Simulation summary

## SrInO6I in P312, no. 149
r²SCAN results
density: 5.297 g/cm³
mean distance to the nearest neighbour: 1.992 Å
lattice constant a: 5.403 Å
lattice constant c: 5.275 Å
mean distance from the Sr site to its 6 nearest neighbours: 2.544 Å

## Na2Ag2Al in Immm
r²SCAN results
density: 4.164 g/cm³
mean distance to the nearest neighbour: 2.829 Å
lattice constant a: 4.331 Å
lattice constant b: 5.608 Å
lattice constant c: 9.482 Å
mean distance from the Na site to its 15 nearest neighbours: 3.434 Å

## MgBeGeSiAs4 in I-4, no. 82
r²SCAN results
density: 4.154 g/cm³
mean distance to the nearest neighbour: 2.364 Å
lattice constant a: 5.593 Å
lattice constant c: 11.08 Å
mean distance from the Mg site to its 4 nearest neighbours: 2.545 Å

## Ba2AgCuBi2 in P-6m2, no. 187
r²SCAN results
density: 7.394 g/cm³
mean distance to the nearest neighbour: 3.093 Å
lattice constant a: 4.865 Å
lattice constant c: 9.467 Å
mean distance from the Bi site to its 3 nearest neighbours: 2.809 Å